r2SCAN+rVV10 run on Bi3Se4 (space group C2/m) finished: Bader volume averaged over Bi sites = 25.7 Å3, Bader volume averaged over Se sites = 34.5 Å3
r2SCAN run on Y3RuRh2 (space group P4/mmm) finished: Bader volume averaged over Y sites = 14.4 Å3, Bader volume averaged over Ru sites = 25.1 Å3, Bader volume averaged over Rh sites = 25.1 Å3
r2SCAN run on Zr8C3N3S2 (space group P-3m1) finished: Bader volume averaged over Zr sites = 12.2 Å3, Bader volume averaged over C sites = 14.6 Å3, Bader volume averaged over N sites = 13.0 Å3, Bader volume averaged over S sites = 20.9 Å3
r2SCAN run on RbLiRe2O8 (space group C2/m) finished: Bader volume averaged over Rb sites = 27.8 Å3, Bader volume averaged over Li sites = 3.7 Å3, Bader volume averaged over Re sites = 11.5 Å3, Bader volume averaged over O sites = 18.9 Å3
r2SCAN+U run on Cu5Mn2O2(PO4)4 (space group C2) finished: Bader volume averaged over Cu sites = 10.7 Å3, Bader volume averaged over Mn sites = 7.8 Å3, Bader volume averaged over P sites = 2.8 Å3, Bader volume averaged over O sites = 13.7 Å3
r2SCAN run on Hf3Al3C5 (space group P6_3/mmc) finished: Bader volume averaged over Hf sites = 11.3 Å3, Bader volume averaged over Al sites = 4.1 Å3, Bader volume averaged over C sites = 16.8 Å3
r2SCAN+U run on Mg2MnSbO6 (space group P2_1/m) finished: Bader volume averaged over Mg sites = 5.0 Å3, Bader volume averaged over Mn sites = 7.9 Å3, Bader volume averaged over Sb sites = 8.8 Å3, Bader volume averaged over O sites = 12.9 Å3
r2SCAN run on La2ZnGa (space group P4/mmm) finished: Bader volume averaged over La sites = 25.2 Å3, Bader volume averaged over Zn sites = 27.4 Å3, Bader volume averaged over Ga sites = 29.1 Å3